At the LAK + Landauer transport level, Sn segregated to the Σ11 (113)[1-10] symmetric tilt GB in face-centred cubic Rh (substituted for Rh, areal solute concentration 8.35 atoms/nm²) (remark: the same calculation in r2SCAN missed its lab check on pure metals' clean boundaries; may not be converged) shows a solute-induced increase in specific grain boundary resistance of 0.573 fΩ m², a resistance-area product of 0.759 fΩ m², a mean electron reflection probability of 64.4 % and a G/A (Landauer) of 0.8487 ×10¹⁵ S/m².

At the PBEsol + spin-orbit coupling + Landauer transport level, B at the Σ13(510)[001] symmetric tilt GB in bcc W (at interstitial sites, 3.91 atoms nm⁻² of solute) (remark: the same calculation in r2SCAN missed its lab check on pure metals' clean boundaries; may not be converged) shows a solute-induced increase in specific grain boundary resistance of 0.271 fΩ m², a resistance-area product of 1.21 fΩ m², a mean electron reflection probability of 49.7 % and a G/A (Landauer) of 0.4093 ×10¹⁵ S/m².

According to r2SCAN + Landauer transport, Mo solute at the Σ9 (221)[1-10] STGB in fcc Ir (substituted for Ir, areal solute concentration 2.25 atoms/nm²) (remark: this method missed its lab check on pure metals' clean boundaries; may not be converged) has a solute-induced increase in specific grain boundary resistance of 0.112 fΩ m², a resistance-area product of 0.746 fΩ m², a mean electron reflection probability of 59.4 % and a G/A (Landauer) of 0.7958 ×10¹⁵ S/m².

According to PBEsol + Landauer transport, Ni in the Σ11 (113) symmetric grain boundary with a [1-10] tilt axis in bcc Mo (substituted for Mo, areal solute concentration 1.01 atoms/nm²) (remark: the same calculation in r2SCAN missed its lab check on pure metals' clean boundaries; may not be converged) has a solute-induced increase in specific grain boundary resistance of 0.040 fΩ m², a resistance-area product of 0.856 fΩ m², a mean electron reflection probability of 51.9 % and a G/A (Landauer) of 0.6061 ×10¹⁵ S/m².

According to PBEsol + Landauer transport, W substituting for Ni at the Σ5 (210)[001] symmetric tilt grain boundary in CsCl-type NiAl (1.36 solute atoms per nm²) (remark: the same calculation in r2SCAN missed its lab check on pure metals' clean boundaries; may not be converged) has a solute-induced increase in specific grain boundary resistance of 0.221 fΩ m², a resistance-area product of 1.00 fΩ m², a mean electron reflection probability of 50.7 % and a G/A (Landauer) of 0.5046 ×10¹⁵ S/m².

According to LDA + Landauer transport, the Mn-decorated (11-24)[1-100] symmetric tilt grain boundary in hcp Ru (substituted for Ru, areal solute concentration 3.1 atoms/nm²) (remark: the same calculation in r2SCAN missed its lab check on pure metals' clean boundaries; what a magnetic solute adds depends strongly on the functional; may not be converged) has a solute-induced increase in specific grain boundary resistance of -0.066 fΩ m², a resistance-area product of 0.668 fΩ m², a mean electron reflection probability of 54.0 % and a G/A (Landauer) of 0.8088 ×10¹⁵ S/m².

According to r2SCAN + Landauer transport, Ta at the Σ9 (111)/(-1-15)[1-10] asymmetric tilt grain boundary in fcc Cu (substituting for Cu, 3.01 solute atoms per nm²) (remark: this method missed its lab check on pure metals' clean boundaries; a lower structure may exist; the solute changed the boundary's structure; may not be converged) has a solute-induced increase in specific grain boundary resistance of 0.3 fΩ m², a resistance-area product of 0.443 fΩ m², a mean probability of electron backscattering into the (111) grain for incidence from that grain of 32.8 %, a mean probability of electron backscattering into the (-1-15) grain for incidence from that grain of 33.7 % and a G/A (Landauer) of 0.7500 ×10¹⁵ S/m².